Simulation summary

PBEsol gives a (110)-oriented surface of tetrataenite (FeNi) (8.7 Å slab) an electronic density of states near the Fermi level (within about 0.2 eV) of 0.855 states/eV per atom, a near-EF spin polarization of -61.02 % and a largest atomic spin magnetic moment of 2.922 Bohr magnetons.